Simulation summary

optB88-vdW//r2SCAN+rVV10 predicts that the reaction Cl* + Hf(MeCp)2Me(OMe) → OMe* + Hf(MeCp)2MeCl (Hf(MeCp)2Me(OMe) = methoxo(methyl)bis(methylcyclopentadienyl)hafnium) on chlorinated monoclinic HfO₂(1̄11) surface with 2.3 terminal and 6.9 bridging Cl atoms per nm² (1.31 nm² cell) (remark: not checked against measurements; includes the strain of a crowded layer) has a reaction energy from the separated reactants to the adsorbed products of -1.15 eV, a reaction energy between isolated reactants and isolated products of -0.39 eV and a reaction energy for desorption of the gaseous product of 0.76 eV.